Q: What does RPBE on rescaled rev-vdW-DF2 geometries give for Ru in place of one Mo atom 1.2 Å below the Si-terminated hexagonal MoSi2(10-11) surface (remark: the same calculation in rev-vdW-DF2 missed its lab check on pure metals)?
A: The E_f(Ru_Mo) with respect to solid Ru and Mo is -0.37 eV and the impurity segregation energy, E(this site) − E(same site type 4.6 Å deep) is -0.51 eV.

Q: What does rev-vdW-DF2 give for Sn in place of one Rh atom in the top plane of the Rh(111) surface (remark: this method missed its lab check on pure metals)?
A: The formation energy of substitutional Sn on the Rh site (relative to bulk solid α-Sn and Rh) is -1.97 eV and the impurity segregation energy, E(this site) − E(same site type 4.3 Å deep) is -1.56 eV.